DFT results

Within r2SCAN+D4, a SrHOI(11-20) slab (P6_3mc, no. 186) (6.3-Å-thick slab) is found to have an E_vac − E_CBM of 1.6 eV.